Simulation summary

ωB97X-D3(BJ) run on gaseous Mn(iPr-amd)2⁻, septet, anion of: bis(N,N'-diisopropylacetamidinato)manganese (remark: the ion is at best metastable) finished: minimum Mn–N distance between central atom and ligand = 2.150 Å, longest centre–ligand distance r_max(Mn–N) = 2.454 Å, smallest ∠(N–Mn–N) = 58 deg, largest N–Mn–N bond angle = 144 deg